First-principles data

monoclinic AlSbB2O6 (C2/c, #15) / r2SCAN meta-GGA / ¹²¹Sb quadrupole coupling constant 4.92 mm/s